Computed values

We ran DFT-PBEsol on a (110) film of HfZrCSi (about 12 Å thick (on the ordered crystal's own axes)) and found that its density of states within about 0.2 eV of the Fermi level is 0.231 states/eV per atom.
We ran DFT-r2SCAN on the SnLa$_{5}$Te$_{4}$ (100) surface in I4/m, No. 87 (10.2 Å thin film) (remark: doubtful) and found that its density of states within about 0.2 eV of the Fermi level is 0.507 states/eV per atom.
We ran DFT-PBEsol on the CdO (001) surface in Fm$\bar{3}$m, No. 225 (21.2 Å thin film) and found that its density of states within about 0.2 eV of the Fermi level is 0.235 states/eV per atom.
We ran r²SCAN+rVV10 on the (100) surface of CoCu4Al5 in C2/m (20.0 Å film) and found that its density of states within about 0.2 eV of the Fermi level is 0.375 states/eV per atom.